Computed values

ordered Cs0.75K0.25HfTe2 (R3m) by PET-OMat-S (machine-learned potential) -> second-order elastic constant C44 19.10 GPa, highest Γ-point phonon frequency of the simulation cell 165.9 1/cm, energy of mixing ΔE_mix (reference states: KHfTe2 and CsHfTe2, both in space group R3m) 5.870 meV per atom, ν_VRH 0.267, isotropic aggregate V_P 2.854 km/s, shear sound speed (polycrystalline) 1.608 km/s
SnSrK2Br6 (R3) by SevenNet-l3i5 (machine-learned potential) -> second-order elastic constant C44 8.24 GPa, ν_VRH 0.346
CrTi2 (I4/mmm) by PET-OMat-S (machine-learned potential) -> second-order elastic constant C44 3.99 GPa, ν_VRH 0.437
chalcopyrite AgAlS2 (I-42d) by PET-OMat-S (machine-learned potential) -> second-order elastic constant C44 24.95 GPa, ν_VRH 0.359, isotropic aggregate V_P 4.854 km/s, shear sound speed (polycrystalline) 2.279 km/s, elastic Debye temperature θ_D 274.1 K
Cd6S2Se3Te (P31m) by Stillinger-Weber (force field) -> second-order elastic constant C44 29.45 GPa, ν_VRH 0.254, isotropic aggregate V_P 4.175 km/s, shear sound speed (polycrystalline) 2.399 km/s, elastic Debye temperature θ_D 262.4 K
AlMo2 (P-3m1) by PET-MAD-S 1.6 (machine-learned potential) -> second-order elastic constant C44 121.8 GPa, ν_VRH 0.266, isotropic aggregate V_P 6.913 km/s, shear sound speed (polycrystalline) 3.902 km/s, elastic Debye temperature θ_D 520.1 K
ordered Mg0.5Hg0.5SiP2 (I-4) by r2SCAN meta-GGA -> second-order elastic constant C44 56.02 GPa, ν_VRH 0.284, isotropic aggregate V_P 5.856 km/s, shear sound speed (polycrystalline) 3.215 km/s, elastic Debye temperature θ_D 386.9 K
Ba2Ca2SbBiS (I4mm) by SevenNet-0 (machine-learned potential) -> second-order elastic constant C44 8.59 GPa, ν_VRH 0.299, isotropic aggregate V_P 3.195 km/s, shear sound speed (polycrystalline) 1.712 km/s, elastic Debye temperature θ_D 171.7 K